Tl₂GeTeO₆ [R3, No. 146] was studied in HSE06 hybrid DFT, where its computed monolayer bandgap Eg equals 4.21 eV.